TiO2 [P3221]; DFT-PBEsol; structural energy difference relative to the P6422 form -0.01 meV/atom
stishovite (SiO2) [P4_2/mnm, No. 136]; PBE+D3(BJ) (remark: doubtful: it includes the strain energy of another functional's geometry); structural energy difference relative to the P6422 form -70.32 meV/atom
C11b WSi2; DFT (LDA) (remark: doubtful: it includes the strain energy of another functional's geometry); structural energy difference relative to the P6422 form -67.19 meV/atom
NbSi2 [P6/mmm]; r²SCAN+rVV10 (remark: doubtful: it includes the strain energy of another functional's geometry); structural energy difference relative to the P6422 form 514.9 meV/atom